DFT results

transition-state theory on r²SCAN+rVV10 predicts that tetrakis(dimethylamido)hafnium adsorbed on a full inhibitor layer of thiophene (bound by thiophene → C4H3S* + ½ H2; 4.7 per nm²), less one molecule per cell, on clean copper (111) surface (1.48 nm² supercell, gas pressure 10 Pa) (remark: not checked against measurements; with estimated vibrations) has a lg θ$_{eq}$ for molecular adsorption at 250 °C, with no reactions considered of -7.8.